DFT results

CsEuCl3 in Pnma
functional: PBE+U
formation energy: -2.67 eV per atom

Co4NiSi10 in Immm
functional: PET-OMat-S (machine-learned potential)
formation energy: -0.44 eV per atom

CoRh2NiAl4 in I4mm
functional: SevenNet-l3i5 (machine-learned potential)
formation energy: -0.88 eV per atom

Sn3Se2S4 in P-1
functional: DFT-LDA
remark: doubtful: it includes the strain energy of another functional's geometry
formation energy: -0.45 eV per atom

CdSn2ZnO4 in P4/nmm
functional: r2SCAN+D3(BJ)
formation energy: -1.22 eV per atom

Li4CrNi3O8 in R-3m
functional: PBE+U
formation energy: -1.75 eV per atom

Ge4SSe2Te in C2/m
functional: PET-OMAD-S (machine-learned potential)
formation energy: -0.19 eV per atom

Pr2NiSi2 in C2/m
functional: DFT (PBE)
formation energy: -0.70 eV per atom

Ga3AlAs2Sb2 in Pmm2
functional: r2SCAN+D3(BJ)
remark: doubtful: it includes the strain energy of another functional's geometry
formation energy: -0.32 eV per atom

GeBiSbS4 in R3m
functional: rev-vdW-DF2
formation energy: -0.36 eV per atom

CdBe4Se5 in I-4m2
functional: DFT (PBEsol)
formation energy: -0.71 eV per atom

CuBiSe2 in P3m1
functional: DFT (PBEsol)
formation energy: -0.08 eV per atom
measured: CuBiSe2 (phase not stated): formation enthalpy = -105.9 kJ/mol (298 K, EMF)

Co8GeSi7 in R3
functional: DFT (PBEsol)
formation energy: -0.67 eV per atom

Ru2TiAl3 in Pmmm
functional: r2SCAN meta-GGA
remark: doubtful: it includes the strain energy of another functional's geometry
formation energy: -0.59 eV per atom

Au3Ag3Sn2 in Amm2
functional: MACE-MPA-0 (machine-learned potential)
formation energy: -0.06 eV per atom

MgZn2O3 in P63mc
functional: PBE+D3(BJ)
formation energy: -1.83 eV per atom

BN in P-6m2
functional: MACE-MPA-0 (machine-learned potential)
formation energy: 1.20 eV per atom
measured: BN (hexagonal, P63/mmc): formation enthalpy = -60.7 kcal/mol, or -1.32 eV/atom (298 K, combustion calorimetry)

HfZr3Se8 in I-42m
functional: SevenNet-l3i5 (machine-learned potential)
formation energy: -1.09 eV per atom

Cs4Br3Cl in Im-3m
functional: DFT-LDA
remark: doubtful: it includes the strain energy of another functional's geometry
formation energy: -2.07 eV per atom

Re2AlB2 in Cmmm
functional: DFT (PBEsol)
formation energy: -0.24 eV per atom

Ag2AuCl3 in P-3m1
functional: DFT (PBEsol)
formation energy: -0.20 eV per atom

Cd5Al3 in Amm2
functional: optB86b-vdW
remark: doubtful: it includes the strain energy of another functional's geometry
formation energy: 0.14 eV per atom

SrCaSn2O6 in P4/mmm
functional: MACE-MPA-0 (machine-learned potential)
formation energy: -2.28 eV per atom

Sn2HfTiO6 in P4/mmm
functional: RPBE
formation energy: -2.14 eV per atom

rock-salt ScS in Fm-3m
functional: PET-OMat-S (machine-learned potential)
formation energy: -1.87 eV per atom
measured: formation enthalpy = -413 kJ/mol (NaCl type, 298 K)

MgCdZn2O4 in P1
functional: r2SCAN meta-GGA
formation energy: -1.81 eV per atom

Mg3S2Se in P31m
functional: DFT-LDA
remark: doubtful: it includes the strain energy of another functional's geometry
formation energy: -1.35 eV per atom

AlTaO4 in I41/a
functional: DFT (PBE)
formation energy: -2.87 eV per atom

Mo3IrPt2Si3 in P3m1
functional: PET-OMat-S (machine-learned potential)
formation energy: -0.15 eV per atom

W4S2Se3Te3 in P3m1
functional: PET-OMat-S (machine-learned potential)
remark: doubtful: it includes the strain energy of another functional's geometry
formation energy: -0.39 eV per atom

YSc6InN8 in C2/m
functional: DFT (PBEsol)
formation energy: -1.74 eV per atom

HgZnO2 in P3m1
functional: DFT (PBEsol)
formation energy: -0.80 eV per atom